First-principles data

[DFT (r2SCAN)] monoclinic TaGaSeCl₄ (C2, #5): average volume per atom = 28.3 Å3/atom
[DFT-PBEsol] Ge5Si3 (Amm2): average volume per atom = 21.6 Å3/atom